Calculated properties

With SevenNet-l3i5+D3(BJ) (machine-learned potential), we obtain for K4NaCl5 [C2/m, no. 12] ((001)-plane biaxial strain: +1%) a strain-induced change in total energy of 0.659 meV atom⁻¹ and an avg. in-plane stress (+ = tension) of 0.361 GPa.

Calculations on CdZn3S2Se2 [P3m1, no. 156] (-1.2% [1-100] uniaxial strain) with PBE yield a strain-induced change in total energy of 0.779 meV atom⁻¹ and a stress along the uniaxial loading direction (positive for tension) of -0.816 GPa.

With GFN1-xTB (tight binding), we obtain for an atomically thin sheet of WS2 (under an in-plane biaxial strain of +4.8%) a strain-induced change in total energy of 54.63 meV atom⁻¹ and a mean in-plane stress (σxx + σyy)/2 (negative in compression) of 5.612 N/m.

With SevenNet-0+D3(BJ) (machine-learned potential), we obtain for HfO2 [P42/nmc, no. 137] ((001)-plane biaxial strain: +1.5%) a strain-induced change in total energy of 8.595 meV atom⁻¹ and an avg. in-plane stress (+ = tension) of 8.280 GPa.

Calculations on FePtNi [P3m1, no. 156] ((11-20) biaxial strain, ε∥ = +1.6%, ε⊥ = 0) with MACE-MPA-0 (machine-learned potential) yield a strain-induced change in total energy of 9.244 meV atom⁻¹ and an avg. in-plane stress (+ = tension) of 6.721 GPa.

With PBE, we obtain for skutterudite CoAs3 (applied [001]–[110] shear of +1.5%) a strain-induced change in total energy of 0.942 meV atom⁻¹ and a shear stress τ of 1.141 GPa.

Calculations on hexagonal close-packed Ti ((0001)-plane biaxial strain: -0.8%) with SevenNet-0 (machine-learned potential) yield a strain-induced change in total energy of 0.469 meV atom⁻¹ and an avg. in-plane stress (+ = tension) of -0.540 GPa.

With PBE, we obtain for Pb4S2SeTe [R3m, no. 160] ((0001)-plane biaxial strain: -3%) a strain-induced change in total energy of 12.60 meV atom⁻¹ and an avg. in-plane stress (+ = tension) of -2.295 GPa.

With PBEsol, we obtain for wurtzite AlSb [P63mc] (+1.5% shear strain between [11-20] and [0001]) a strain-induced change in total energy of 0.467 meV atom⁻¹ and a shear stress τ of 0.342 GPa.

With GFN1-xTB (tight binding), we obtain for B1 InAs (-0.8% [110] uniaxial strain) a strain-induced change in total energy of -0.094 meV atom⁻¹ and a stress along the uniaxial loading direction (positive for tension) of 0.092 GPa.

Calculations on La3YO6 [P3m1] (+1% biaxial strain in the (0001) plane) with AM05 yield a strain-induced change in total energy of 2.112 meV atom⁻¹ and an avg. in-plane stress (+ = tension) of 2.303 GPa.

Calculations on AgCuHgI4 [P222, no. 16] ((001)-plane biaxial strain: -1%) with PET-MAD-S 1.6 (machine-learned potential) yield a strain-induced change in total energy of 0.507 meV atom⁻¹ and an avg. in-plane stress (+ = tension) of -0.206 GPa.

With r2SCAN, we obtain for Sr2HfSnO6 [I4/m, no. 87] (+2% [110] uniaxial strain) a strain-induced change in total energy of 4.074 meV atom⁻¹ and a stress along the uniaxial loading direction (positive for tension) of 4.757 GPa.

With rev-vdW-DF2, we obtain for H [Cmmm] (+2.25% shear strain between [010] and [100]) a strain-induced change in total energy of 0.043 meV atom⁻¹ and a shear stress τ of 0.033 GPa.

With r2SCAN, we obtain for Ca3Hf3Cd2C2 [P-4m2, no. 115] ((001) biaxial strain, ε∥ = +3%, ε⊥ = 0) (remark: doubtful) a strain-induced change in total energy of 21.78 meV atom⁻¹.

With PET-OMat-S (machine-learned potential), we obtain for Mn2GeMoO7 [Cm, no. 8] ((001)-plane biaxial strain: -2%) a strain-induced change in total energy of 5.260 meV atom⁻¹ and an avg. in-plane stress (+ = tension) of -3.031 GPa.

Calculations on In2GaAlP4 [P-4m2, no. 115] ((001)-plane biaxial strain: -0.5%) with PET-OMat-S (machine-learned potential) yield a strain-induced change in total energy of 0.384 meV atom⁻¹ and an avg. in-plane stress (+ = tension) of -0.526 GPa.

Calculations on Ba2ZrNbO6 [P4/mmm] (-1.5% uniaxial strain along [001]) with PET-MAD-S 1.6 (machine-learned potential) yield a strain-induced change in total energy of 2.966 meV atom⁻¹ and a stress along the uniaxial loading direction (positive for tension) of -4.550 GPa.

Calculations on HgZn3Se2Te2 [Pmm2, no. 25] ((001)-plane biaxial strain: +0.5%) with r2SCAN yield a strain-induced change in total energy of 0.229 meV atom⁻¹ and an avg. in-plane stress (+ = tension) of 0.307 GPa.

Calculations on AgAu2Sn [Pmm2, no. 25] (+3.6% strain along the [010] axis, no transverse cell relaxation) with PET-OMat-S (machine-learned potential) yield a strain-induced change in total energy of 8.097 meV atom⁻¹ and a stress along the uniaxial loading direction (positive for tension) of 3.059 GPa.

With MACE-MPA-0 (machine-learned potential), we obtain for Na3AlCSe [Ima2, no. 46] ((001)-plane biaxial strain: +2%) a strain-induced change in total energy of 2.340 meV atom⁻¹ and an avg. in-plane stress (+ = tension) of 0.785 GPa.

Calculations on Se [Pmma, no. 51] ((001)-plane biaxial strain: +3%) with r²SCAN+D3(BJ) (remark: doubtful) yield a strain-induced change in total energy of 18.08 meV atom⁻¹.

Calculations on MgZnSi2N4 [Pc, no. 7] (+2.4% [010] uniaxial strain) with PET-OMat-S (machine-learned potential) yield a strain-induced change in total energy of 5.318 meV atom⁻¹ and a stress along the uniaxial loading direction (positive for tension) of 6.667 GPa.

With SevenNet-0 (machine-learned potential), we obtain for Pb4SSeTe2 [R3m] (+2% biaxial strain in the (0001) plane) a strain-induced change in total energy of 4.131 meV atom⁻¹ and an avg. in-plane stress (+ = tension) of 1.058 GPa.